Computed values

According to GGA-PBEsol, a neutral missing selenium atom (site 1 of 4) in rhombohedral ordered Cd$_{0.75}$Hg$_{0.25}$Se (No. 160) (32-atom host supercell) has an average nearest-neighbor outward relaxation at the defect site of -0.262 Å and a largest atomic shift in the host crystal of 0.802 Å.
According to GGA-PBEsol, a neutral missing phosphorus atom in trigonal In$_3$P$_2$As (No. 164) (24-atom host supercell) has an average nearest-neighbor outward relaxation at the defect site of 0.114 Å and a largest atomic shift in the host crystal of 0.124 Å.